Within r2SCAN, Pt₂CuGa [Pmmn] is found to have a volume per atom of 14.0 Å^3/atom.
Within r2SCAN+rVV10, CsSc₉In₈Hf₃Se₂₄ [R-3m] is found to have a total magnetic moment per atom of 0.00 μB/atom.
Within r2SCAN+rVV10, In₅Te [P-3m1] is found to have a formation energy of -0.10 eV atom⁻¹.
Tl₄Cu₃CdF₁₂ [Im-3] was studied in r2SCAN, where its total magnetic moment per atom equals 0.15 μB/atom.
Within r2SCAN+U, Mg₂₄Zn₄PdV₃O₃₂ [Immm] is found to have a volume per atom of 9.6 Å^3/atom.
Sc₂C [R-3m] was studied in r2SCAN (remark: the magnetic order is undecided), where its maximum local moment m_max equals 0.02 μ_B, its net magnetization equals 0.04 T and its spin polarization ratio at the Fermi energy (absolute value) equals 37 %.
Within r2SCAN, BaCaSiO₄ [Pnma] is found to have a K_0 of 93 GPa.
Within r2SCAN+rVV10, RaTa₂Se₄ [Pbcm] is found to have a shear modulus G of 34 GPa and an elastic modulus (E) of 88 GPa.
Cs2Sc18S21 [P-62m] was studied in r2SCAN+rVV10, where its crystal density equals 3.52 g/cm^3, its ΔE vs. competing phases equals 36 meV per atom, its cohesive energy equals 5.58 eV atom⁻¹ and its density of states at the Fermi level equals 0.39 per eV per atom.
LiBa₃Cu₂Se₃F₃ [Pmmn] was studied in HSE06, where its volume per atom equals 20.9 Å^3/atom.
ZnAlCrS₄ [Imma] was studied in HSE06, where its calculated smallest valence-to-conduction band separation at the same k-point equals 2.66 eV.
Within r2SCAN+D4, an Al(NH₃)PO₄(01-11) slab [P3] (remark: may be polar) is found to have a surface energy σ of 1.09 J/m2.
Within r2SCAN+rVV10, In₄Se₃ [Pnnm] is found to have a crystal density of 5.96 g/cm^3, a ΔE vs. competing phases of 9 meV per atom and a cohesive energy of 3.22 eV atom⁻¹.
Within HSE06, ScMoB4 [Pbam] is found to have a calculated smallest valence-to-conduction band separation at the same k-point of 0.61 eV and a calculated band gap including spin-orbit coupling of 0.45 eV.
Within r2SCAN+rVV10, Ac₂MgSiN₄ [P2₁/m] is found to have a K_0 of 128 GPa.
Within r2SCAN, V₆CN [Pm] is found to have a calculated E_g of 0.00 eV.
Within r2SCAN with spin-orbit coupling, 2H-MoTe₂ (temperature: 300, doping: 20) is found to have a transport effective mass of electrons for n = 10²⁰ cm⁻³ at 300 K of 0.61 m_0, a (S²σ)_max for electron doping (CRTA, τ = 10 fs, T = 300 K) of 25.9 μW/(cm K²), a peak thermoelectric power factor (PF) for electrons along the most favorable axis at 300 K with a constant relaxation time of 10 fs of 27.4 μW/(cm K²), a transport effective mass of holes for p = 10²⁰ cm⁻³ at 300 K of 1.20 m_0, a power factor S²σ at optimal hole doping at 300 K for a relaxation time of 10 fs of 11.8 μW/(cm K²) and a doping-optimized p-type power factor along the most favorable axis at 300 K for a 10 fs scattering time of 15.7 μW/(cm K²).
Within r2SCAN, an ErScNi(101) slab [Pnma] (no spin) is found to have a surface energy σ of 1.32 J/m2.
Within r2SCAN+rVV10, CsDyS₂ [P6₃/mmc] is found to have a crystal density of 5.25 g/cm^3 and a ΔE vs. competing phases of -153 meV per atom.
GeOsSe [Pmn2₁] was studied in DD-RSH-CAM with spin-orbit coupling, where its calculated DD-RSH-CAM direct–fundamental gap difference E_g,dir − E_g equals 0.43 eV.
Within HSE06, LiZn₈Be₆AlS₁₆ [P1] is found to have a calculated E_g of 4.47 eV.
Within optB88-vdW, LiB₂C₂ [R-3m] is found to have a formation energy of -0.09 eV atom⁻¹.
Within r2SCAN, AlHfO₃F [Pc] is found to have a crystal density of 6.95 g/cm^3, a ΔE vs. competing phases of 109 meV per atom and a cohesive energy of 6.80 eV atom⁻¹.
Ti3TaO3N [Pmm2] was studied in r2SCAN, where its volume per atom equals 10.5 Å^3/atom.